Computed values

| formula | space group | case | functional | electron affinity [eV] |
|---|---|---|---|---|
| cubic MgCuP(110) surface | F4̄3m | thickness t = 10.2 Å | r2SCAN+D4 | 3.28 |